Q: What does PW6B95-D3(BJ)//ωB97X-D3(BJ) give for an intermediate of the gas-phase ligand exchange Co(tmeda)Cl2 + AlH(CH3)2 → CoH(tmeda)Cl + Al(CH3)2Cl (quartet, with both the old and the new bonds; tmeda: tetramethylethylenediamine) (remark: not checked against measurements)?
A: The 298 K enthalpy referenced to the isolated reactants is -123.3 kJ/mol.